First-principles data

crystal & theory & remark & EWF [eV] \\
\hline
InTi on amorphous HfO2 & r²SCAN & a learned potential made the glass; this method failed a lab check: effective work function on HfO₂ & 3.72 \\